- substrate-free film of 7 cation planes cut parallel to (100) from a halite-type MgO crystal (Fm-3m), dopants in the surface cation layer: 1 Ba for Mg in a bare 3×3 cell of 79 Å²: r2SCAN+rVV10 (remark: this method missed its lab check) ΔE(Ba, middle → segregated site), negative if favorable -5.697 eV per Ba